{"compound": "CdHg3MgS5", "space_group": "R3m", "system": "at 1.5 GPa", "method": "DFT-PBEsol", "remark": "doubtful: the gap is so narrow that the bands may be crossed or inverted", "calculated smallest direct gap [eV]": 0.099}
{"compound": "davemaoite (calcium metasilicate)", "space_group": "Pm-3m", "method": "TPSS", "electron effective mass [m_e]": 0.40}
{"compound": "CBr4N2S3", "space_group": "Pna21", "system": "at 3 GPa", "method": "optB88-vdW", "electron effective mass [m_e]": 3.08}
{"compound": "In3Al2GaN5As", "space_group": "Cm", "system": "-1% uniaxial strain along [010]", "method": "MACE-MPA-0 (machine-learned potential)", "energy relative to the unstrained cell [meV/atom]": 0.574, "uniaxial stress, positive in tension [GPa]": -1.237}